Simulation summary

With r2SCAN ΔSCF on r2SCAN+rVV10 geometries, we obtain for a Cl atom (bonded to Ga of the surface) of reacted Si2Cl6 (split into Cl5Si2 (on As) and Cl (on Ga)) on clean GaAs(110) slab (coverage 0.74 × 10¹⁴ cm⁻²) (remark: its lab check passed, but had no case like this; other products may be lower) an E_B(Cl 2p3/2) (adsorbate-free surface E_vac = 0, calibrated to one experimental line) of 202.92 eV.
With DFT-PBEsol, we obtain for the band of the Ir-C stretch of CH2 bonded to C and Ir (one mode per cell) at the reacting site after the step Ru(EtCp)2 → C14H17Ru* + H* (Ru(EtCp)2 dissociates at a C-H bond of an ethyl's CH3) on Ir(111), with a quarter layer of O in fcc hollows (2×2) (1.0 nm² cell) (remark: such values missed their lab check in r2SCAN+rVV10; the product may have lower forms) an ω_harm of 541 cm⁻¹.
With ωB97X-D3(BJ), we obtain for the transition state for gas-phase ligand exchange between ReF6 and AlH(CH3)2 to give ReHF5 and Al(CH3)2F (spin doublet, elementary step 2 of 2) a Re-F bond length (bond that breaks during the reaction) of 2.20 angstrom, a Mayer bond order of the reaction's scissile Re–F bond of 0.31, an Al-H bond length (bond that breaks during the reaction) of 2.13 angstrom, a Mayer bond order of the reaction's scissile Al–H bond of 0.10, a d(Re–H) for the bond formed by the reaction of 1.65 angstrom and a Re–H Mayer BO (bond made in the reaction) of 0.84.
Calculations on the ligand transfer F* + B(NMe2)3 → NMe2* + BF(NMe2)2, which hands NMe2 to a top La atom (originally bonded to 9 F) on (0001) surface of LaF3 (1.33 nm^2 surface supercell) with rev-vdW-DF2//r2SCAN+rVV10 (remark: r2SCAN+rVV10 missed its lab check on barriers; a higher saddle may lie on the way; a lower path may exist; other bonds change too) yield an energy barrier from the adsorbed state of 1.72 eV, an energy of the TS referenced to the separated reactants of 1.08 eV, a transition-state energy relative to the adsorbed products of 0.21 eV and an effective activation energy E_a,eff (largest uphill climb from any state to a later one, desorption included) of 1.86 eV.
With rev-vdW-DF2, we obtain for atomic phosphorus adlayer on the θ-CuAl2(101) surface with Al/Cu termination (cell cross-section 1.41 nm^2) (remark: not checked against measurements; the surface itself rearranges) an integral formation energy per adsorbate at 6.4 nm⁻², PH3(g)/H2(g) references of -0.82 eV and an integral formation energy per adsorbate at 8.5 nm⁻², PH3(g)/H2(g) references of -0.71 eV.
Calculations on vanadium (V, which isn't a vacancy) on Zn's site in Zn4SeS3 (P-43m) (an ordered alloy) with DFT-HSE06 (remark: this method missed its lab check) yield a most positive stable charge state of 1 e and a lowest stable defect charge state of 0.00 e.
Calculations on the band of the O-H stretch of weakly hydrogen-bonded OH bonded to Si (the higher in wavenumber of 2 such; 3 modes per cell) at the reacting site before the step O-H* + SiMe3Cl → O-SiMe2Cl* + CH4 on SiO2(101) (α-cristobalite, 4.9 single silanols/nm²) (supercell cross-section 1.6 nm²) with r2SCAN+rVV10 (remark: such values missed their lab check in r2SCAN+rVV10) yield an intensity-weighted mean harmonic frequency of 3772 cm⁻¹ and a harmonic freq. (deuterated, H → D) of 2747 cm⁻¹.
With rev-vdW-DF2, we obtain for the reaction Zr(cyclo[CCHCHCHCH])CpCl2* → ZrCpCl2* + cyclo[CCHCHCHCH]* on Si-terminated ZrSi2(021) (axes c < a < b) (remark: this method puts whole depositions too far uphill) a Δ_rE for separately adsorbed species of -0.56 eV.